Calculations on one HF molecule in amorphous SiOC (9 at.% C, no H, modeled as Si42C10O64) with transition-state theory on PBE0-D3(BJ) on r2SCAN+rVV10 geometries (remark: not checked against measurements; the glass is a bond-switching model; may hold only below about 10^3 Pa; for the intact gas, which may also react with the glass; uncertain by an order of magnitude or more; a real film may be far more permeable; in some cells a lower path may be missing, or one of the path's saddles is unconfirmed, so the barrier may be too low) yield a log10 of the permeability in mol/(m s Pa) (dilute gas, 25 °C, median over 5 cells) of -14.4.
Calculations on one Xe atom in amorphous Si36N22C28H54 (SiCN:H, [H] = 39 at.%) (bottleneck ring of one model cell (13 Si, 10 C, 3 N), center-to-nearest-atom distance 1.63 Å in the undisturbed glass, minimum contact distance 2.60 Å (Xe···H)) with transition-state theory on r2SCAN+rVV10 (remark: not checked against measurements; the glass is a bond-switching model; uncertain by an order of magnitude or more; a real film may be far more permeable) yield a log10 of the permeability in mol/(m s Pa) (that cell's, dilute gas, 25 °C) of -39.5, a log10 of the permeability in mol/(m s Pa) (that cell's, dilute gas, 200 °C) of -30.3 and a log10 of the permeability in mol/(m s Pa) (that cell's, dilute gas, 400 °C) of -25.5.
Calculations on one He atom in low-density amorphous SiO2 (at the bottleneck of one simulation cell, within a ring of 9 Si and 9 O, centered 2.86 Å from the nearest atom of the unperturbed glass, shortest contact He···O 2.88 Å) with transition-state theory on r2SCAN+rVV10 (remark: not checked against measurements; the glass is a bond-switching model; may be far too high, as there is hardly a barrier; uncertain by an order of magnitude or more; a real film may be far more permeable) yield a log10 of the permeability in mol/(m s Pa) (that cell's, dilute gas, 25 °C) of -12.4, a log10 of the permeability in mol/(m s Pa) (that cell's, dilute gas, 200 °C) of -12.4, a log10 of the permeability in mol/(m s Pa) (that cell's, dilute gas, 400 °C) of -12.3 and a log10 of the permeability in mol/(m s Pa) (that cell's, dilute gas, 900 °C) of -12.3.
Calculations on one H2O molecule in borophosphosilicate glass with three B and two P to 14 Si (modelled as Si28B6P4O75) (at one cell's bottleneck, in a ring of 7 Si, 1 B, 3 P and 11 O atoms, centred 2.12 Å from the nearest atom of the undisturbed glass, closest contact H to O 1.80 Å) with transition-state theory on r2SCAN+rVV10 (remark: not checked against measurements; the glass is a bond-switching model; uncertain by an order of magnitude or more; a real film may be far more permeable) yield a log10 of the permeability in mol/(m s Pa) (that cell's, dilute gas, 200 °C) of -14.8, a log10 of the permeability in mol/(m s Pa) (that cell's, dilute gas, 400 °C) of -14.9 and a log10 of the permeability in mol/(m s Pa) (that cell's, dilute gas, 900 °C) of -14.9.
Calculations on one H2O molecule in non-crystalline Si2N2O with transition-state theory on r2SCAN+rVV10 (remark: not checked against measurements; a learned potential made the glass; for the intact gas, which may also react with the glass; uncertain by an order of magnitude or more; a real film may be far more permeable; in some cells the gas reacts beyond the saddle) yield a log10 of the permeability in mol/(m s Pa) (dilute gas, 200 °C, median over 5 cells) of -46.1, a log10 of the permeability in mol/(m s Pa) (dilute gas, 400 °C, median over 5 cells) of -37.3 and a log10 of the permeability in mol/(m s Pa) (dilute gas, 900 °C, median over 5 cells) of -28.3.
Calculations on one HCl molecule in organosilicate glass (SiCOH) in porous form (methyl:Si = 2:3, cell formula Si27C18O45H54) with transition-state theory on PBE0-D3(BJ) on r2SCAN+rVV10 geometries (remark: not checked against measurements; the glass is a bond-switching model; uncertain by an order of magnitude or more; a real film may be far more permeable; in some cells a lower path may be missing, or the top is approximate, as no saddle converged, or the gas only turns or shifts at the saddle) yield a log10 of the permeability in mol/(m s Pa) (dilute gas, 200 °C, median over 5 cells) of -11.1 and a log10 of the permeability in mol/(m s Pa) (dilute gas, 400 °C, median over 5 cells) of -11.7.
Calculations on one N2 molecule in 7 at.% F-doped silica glass (SiOF) modeled as Si36F8O68 with transition-state theory on rev-vdW-DF2 on r2SCAN+rVV10 geometries (remark: not checked against measurements; the glass is a bond-switching model; uncertain by an order of magnitude or more; a real film may be far more permeable) yield a log10 of the permeability in mol/(m s Pa) (dilute gas, 25 °C, median over 5 cells) of -26.1, a log10 of the permeability in mol/(m s Pa) (dilute gas, 200 °C, median over 5 cells) of -21.9, a log10 of the permeability in mol/(m s Pa) (dilute gas, 400 °C, median over 5 cells) of -19.7 and a log10 of the permeability in mol/(m s Pa) (dilute gas, 900 °C, median over 5 cells) of -17.4.
Calculations on one H2O molecule in phosphosilicate glass (P/Si molar ratio 0.125, simulated as Si32P4O74) (at the bottleneck of one simulation cell, within a ring of 8 Si and 8 O, centered 1.46 Å from the nearest atom of the unperturbed glass, shortest contact H···O 1.56 Å) with transition-state theory on r2SCAN+rVV10 (remark: not checked against measurements; the glass is a bond-switching model; a lower path may be missing; uncertain by an order of magnitude or more; a real film may be far more permeable) yield a log10 of the permeability in mol/(m s Pa) (that cell's, dilute gas, 200 °C) of -18.6, a log10 of the permeability in mol/(m s Pa) (that cell's, dilute gas, 400 °C) of -17.8 and a log10 of the permeability in mol/(m s Pa) (that cell's, dilute gas, 900 °C) of -16.9.